Simulation summary

orthorhombic Mg2GeS4 in Pnma, orthorhombic, (1 2 1) surface, S-terminated, with 2 S beneath, from the bulk band edges by HSE06 hybrid DFT -> IP 7.31 eV
tetragonal BaTiO3 in P4mm, interstitial H, in the growth that favours it most by r2SCAN with HSE06 band edges (remark: By its imaginary polar vibration the perfect crystal would distort at 0 K, and these numbers are for the undistorted form) -> defect formation energy of the +1 charge state for EF at the valence band edge -1.27 eV, defect formation energy of the 0 charge state for EF at the valence band edge 2.04 eV
B1 LaS, (1 1 0) surface, LaS-terminated, with LaS beneath by r2SCAN+rVV10 -> surface energy σ 1.30 J/m^2
SrZrO3 in Pnma, (010) surface, ending in O over Zr, from the bulk band edges by HSE06 hybrid DFT -> IP 6.60 eV
tetragonal TaMoC in P4/nmm, tetragonal, (1 0 0) surface, terminated by a half-occupied layer of TaMoC, with TaMoC beneath by r2SCAN meta-GGA -> out-of-plane displacement of outer tantalum atoms (positive away from the slab centre) -0.27 Å, out-of-plane displacement of outer molybdenum atoms (positive away from the slab centre) -0.15 Å, out-of-plane displacement of outer carbon atoms (positive away from the slab centre) -0.09 Å
Cu2Al2TeS3 in C2, (20-1) surface, ending in S over Al, from the bulk band edges by r2SCAN meta-GGA -> IP 5.55 eV
Y4Mg2C in Cmmm, (010) surface, ending in Mg over Y by r2SCAN meta-GGA -> surface energy σ 0.81 J/m^2
trigonal CuScS2 in P3m1, trigonal, interstitial hydrogen atom by HSE06 hybrid DFT -> charge-state transition level (+/−) referenced to the VBM 1.13 eV, charge-state transition level (+/−) under the CBM 0.76 eV